Calculated properties

HSE06 gives the Cu_Ga defect in zinc-blende gallium(III) arsenide (ground-state configuration in each charge state) a (0/-1) CTL above the VBM of 0.16 eV, a ∂(ε(0/-1) − E_VBM)/∂P of -1 meV/GPa and a pressure coefficient of EC − ε(0/-1) of 118 meV/GPa. Experiment gives GaAs (F-43m) a defect level above the valence band of 0.44 eV (for Cu, deep acceptor).
HSE06 gives the Wᵢ defect in tetragonal stannous oxide (remark: an unsure finite-size correction; a lower state may be missing; spin-orbit coupling matters here, and is left out; less sure for a partly filled d or f shell; this method missed its lab check) a (+1/0) CTL above the VBM of 0.28 eV and a (+1/0) CTL below the CBM of 0.06 eV.
r²SCAN+rVV10+SOC predicts that Sb on B's site in free-standing monolayer h-BN (remark: such values missed their lab check) has a (0/-1) CTL above the VBM of 4.94 eV and a (0/-1) transition level referenced to vacuum of -1.10 eV.
HSE06 predicts that interstitial H in monoclinic HfO2 (P21/c) (in its lowest form at each charge) (remark: not checked against measurements) has a (+1/-1) CTL above the VBM of 4.05 eV, a ∂(ε(+1/-1) − E_VBM)/∂P of 7 meV/GPa and a pressure coefficient of EC − ε(+1/-1) of -7 meV/GPa.
DD-r²SCAN gives the Ta_Si defect in 4H-silicon carbide (ground-state configuration in each charge state) (remark: not checked against measurements) a (0/-1) CTL above the VBM of 3.26 eV, a ∂(ε(0/-1) − E_VBM)/∂P of 6 meV/GPa and a pressure coefficient of EC − ε(0/-1) of -3 meV/GPa.
DD-RSH-CAM gives the Sn_Bi defect in Aurivillius-phase SBT (Cmc2₁) (remark: this method missed its lab check) a (+1/-1) CTL above the VBM of 3.01 eV and a (+1/-1) CTL below the CBM of 1.46 eV.
HSE06 predicts that the Fᵢ defect in tellurium-I (remark: an unsure finite-size correction; a lower state may be missing; spin-orbit coupling matters here, and is left out; this method missed its lab check) has a (+1/-1) CTL above the VBM of 0.37 eV and a (+1/-1) CTL below the CBM of 0.35 eV.
r²SCAN gives Ag on Ge's site in rutile GeO2 (P42/mnm) (in its lowest form at each charge) (remark: not checked against measurements) a (+1/0) CTL above the VBM of 0.27 eV, a ∂(ε(+1/0) − E_VBM)/∂P of 17 meV/GPa and a pressure coefficient of EC − ε(+1/0) of 34 meV/GPa.